DFT results

compound, symmetry, theory, volume per atom [Å³ per atom]
Pb2SnS2Te, I4/mmm, PET-MAD-S 1.6 (machine-learned potential), 28.6
In₅AsSb₄, "R3m, #160", PET-MAD-S 1.6 (machine-learned potential), 33.6
ZnTiCl₆, "R3̄, #148", r²SCAN, 21.9
Zr₂Co₄MgZn, "Amm2, #38", HISS, 13.8